Calculated properties

GeBiSbSe₄, two-dimensional structure
functional: HSE06@PBE
ionization potential: 5.83 eV

ordered BiBr₀.₅I₀.₅Cl₂, two-dimensional structure
functional: RPBE
remark: doubtful
ionization potential: 7.30 eV